DFT results

## rhombohedral Ag3DyTe3 (R-3)
r2SCAN+rVV10, without spin-orbit coupling, over all directions results
electron effective mass: 0.26 m_e

## Ba2SrIrO6 (C2/m)
r²SCAN results
remark: without LO-TO splitting
highest zone-center phonon: 755 cm-1

## (111)-oriented tetragonal IrPt2Zr surface (P4/mmm), sites: 2
RPA, on RPBE's structures results
adsorption energy of CO in the RPA: -1.95 eV

## monoclinic Ba3Ge13Sr4 (P2_1/m)
r²SCAN results
bulk modulus: 45 GPa

## Y11AgNb3IO28 (P2), (10-1) surface
r²SCAN results
surface energy: 0.9 J/m2

## Ba2SrMg2Cu2P4 (P-3m1), (10-12) surface
r²SCAN results
ionization potential: 2.6 eV

## rhombohedral BiGa24In8P31 (R3m)
HSEsol results
volume: 21 Å³/atom

## monoclinic BiCeHf6O32Si8 (Cm)
r²SCAN results
computed band gap: 0.3 eV

## orthorhombic As2K3La (Ibam)
r²SCAN results
volume: 40 Å³/atom

## Fe3CoAl4 (P4/mmm), (111) surface
r²SCAN results
surface energy: 2.3 J/m2

## tetragonal B2Fe5Zn (I4/mcm)
r²SCAN results
density: 7.49 g/cm³
energy above competing phases: 104 meV/atom
cohesive energy: 4.73 eV/atom
states at Fermi level: 0.42 per eV per atom

## tetragonal Ba2F3LuO6Si2 (P4/mmm)
PBEsol, at the ground state's structure results
estimated depth of Ce³⁺'s 5d level below the conduction band: 0.12 eV

## tetragonal ordered TiGa0.5Al0.5 (P4/mmm)
r²SCAN results
spin polarisation of the current, negative for the minority spin: 0.00 %
lowest plasma frequency of any direction: 4.34 eV
highest plasma frequency of any direction: 5.12 eV
resistivity times mean free path: 9.9 10⁻¹⁶ Ω m²
resistivity times mean free path, along the best axis: 9.1 10⁻¹⁶ Ω m²
resistivity times mean free path, along the worst axis: 11.9 10⁻¹⁶ Ω m²

## MgZn2Be3Te6 (I-42d)
r2SCAN+rVV10 results
hole mass in the heaviest direction: 0.53 mₑ
holes' distance to the next band at their edge: 0.01 eV
holes' least distance to the next band, among the states near their edge: 0.00 eV
distance from the holes' edge to the other spin's: 0.00 eV

## trigonal BeC2Si2 (P3m1)
r²SCAN results
density: 2.84 g/cm³
energy above competing phases: 301 meV/atom
cohesive energy: 5.63 eV/atom

## rhombohedral B3Na2Si (R-3m)
r²SCAN results
bulk modulus: 55 GPa

## Al2Ti4N3 (P-3m1)
r²SCAN results
formation energy: -1.4 eV/atom

## orthorhombic BFHO4V (P2_12_12_1)
r2SCAN+U+rVV10 results
formation energy: -2.3 eV/atom

## tetragonal AgTe2Y (P-42_1m)
r²SCAN results
volume: 30 Å³/atom

## (001)-oriented CrB-type tantalum monoboride surface
GGA-PBEsol results
surface energy: 3.8 J/m2

## rhombohedral Cd12InNTe15Zn3 (R3m)
HSE results
formation energy: -0.5 eV/atom

## CeP2O7 (Pa-3)
r2SCAN+U results
volume: 17 Å³/atom

## PdPtAu (P-3m1)
r²SCAN results
formation energy: 0.0 eV/atom

## orthorhombic CGeLu3 (Cmcm)
r²SCAN results
formation energy: -0.7 eV/atom